Q: What does PBEsol give for CsK3Pd2Cl8 [Fmmm]?
A: The average nearest-neighbor distance around K (CN = 8) is 3.254 angstrom.

Q: What does PBE give for CsKSe3 [Cmc21]?
A: The average nearest-neighbor distance around K (CN = 8) is 3.606 angstrom.